Calculated properties

Task: estimate the HSE06 on r2SCAN geometries result for an O atom (bonded to 1 In, 1 Ga and 2 Zn; 3.02 Å from the defect) at an O vacancy (charge 0; the missing O was bonded to 1 Ga and 3 Zn; nearest metals Ga at 1.5 Å, Zn at 1.5 Å, Zn at 2.6 Å, Zn at 2.7 Å and Ga at 3.6 Å) in amorphous InGaZnO$_{4}$ (remark: such values missed their lab check; a learned potential made the glass).
Answer: ¹⁷O quadrupolar coupling constant C_Q 3.42 MHz